Computed values

Within rVV10, Cr₂Se₂Te₄V (C2/m, monoclinic) is found to have a unit-cell edge length a of 13.88 Å, a b of 3.729 Å, a lattice parameter c of 9.027 Å, a mass density of 6.123 g/cm3, a mean NN distance of 2.602 Å and a β (conventional cell) of 107.1 deg.